Simulation summary

am-InGaZnO$_4$, O atom (bonded to 2 In and 2 Zn; 3.85 Å from the defect) at an O vacancy holding one H (charge -1; as H on metal; the missing O was bonded to 1 In, 1 Ga and 1 Zn; nearest metals Zn at 1.7 Å, In at 1.9 Å, Ga at 2.3 Å, Ga at 2.6 Å and Ga at 3.1 Å)
functional: LAK on r2SCAN geometries
remark: such values missed their lab check; a learned potential made the glass; it may ionize in a larger cell; metals trap two of the electrons, and in HSE06 such forms are almost never as stable as charge +1
C_Q (e²qQ/h) of ¹⁷O: -1.75 MHz

a-InGaZnO (In:Ga:Zn = 3:1:2), O atom (bonded to 1 In and 2 Ga; 3.41 Å from the defect) at interstitial H (charge -1; as H on metal; nearest metals Zn at 1.6 Å, Zn at 1.8 Å, Zn at 3.0 Å, Zn at 3.6 Å and Ga at 3.7 Å)
functional: DFT (r2SCAN)
remark: such values missed their lab check; a learned potential made the glass; usually not the lowest form at this charge; includes a lasting rearrangement of the glass
C_Q (e²qQ/h) of ¹⁷O: 5.11 MHz
EFG tensor asymmetry: 0.80